crystal	space group	functional	result
FeGaO3	P63/mmc	r²SCAN+U	μ₀M (noncollinearity allowed) 0.00 T; net magnetisation per magnetic atom with non-collinear spins allowed 0.00 μB
CuFe2GeC2O4F12	C2/c	r²SCAN+rVV10	μ₀M (noncollinearity allowed) 0.17 T; ΔE = E(FM) − E(lowest order, noncollinear included) 86 meV per magnetic atom
tetragonal As1 Mn2	P4/nmm, #129	DFT-r2SCAN	μ₀M (noncollinearity allowed) 0.00 T; ΔE = E(FM) − E(lowest order, noncollinear included) 136 meV per magnetic atom
orthorhombic Al1 Fe6 In4 Mn1 O18	Pnnm, #58	r²SCAN+U+rVV10	μ₀M (noncollinearity allowed) 0.10 T; ΔE = E(FM) − E(lowest order, noncollinear included) 217 meV per magnetic atom
HTB-FeF$_{3}$	Cmcm, #63	r²SCAN+U	μ₀M (noncollinearity allowed) 0.00 T; net magnetisation per magnetic atom with non-collinear spins allowed 0.00 μB
pyrolusite (MnO$_{2}$)	-	r²SCAN+U	μ₀M (noncollinearity allowed) 0.00 T; net magnetisation per magnetic atom with non-collinear spins allowed 0.00 μB
monoclinic Fe3 Li1 Mo2 O8	C2/m, #12	r²SCAN+U	μ₀M (noncollinearity allowed) 0.16 T; net magnetisation per magnetic atom with non-collinear spins allowed 0.43 μB
hexagonal Cu1 Fe1 In2 O5	P$\bar{6}$m2, #187	r²SCAN+U+rVV10	μ₀M (noncollinearity allowed) 0.00 T; net magnetisation per magnetic atom with non-collinear spins allowed 0.00 μB
orthorhombic Fe2 Mo1 O6	Cmc2$_{1}$, #36	r²SCAN+U	μ₀M (noncollinearity allowed) 0.00 T; net magnetisation per magnetic atom with non-collinear spins allowed 0.00 μB
cubic Mn5 O8 Zn3	I$\bar{4}$3m, #217	r²SCAN+U	μ₀M (noncollinearity allowed) 0.14 T; net magnetisation per magnetic atom with non-collinear spins allowed 0.49 μB
cubic Cr1 Mn3 O6	Ia$\bar{3}$, #206	DFT-r2SCAN	μ₀M (noncollinearity allowed) 0.00 T; ΔE = E(FM) − E(lowest order, noncollinear included) 20 meV per magnetic atom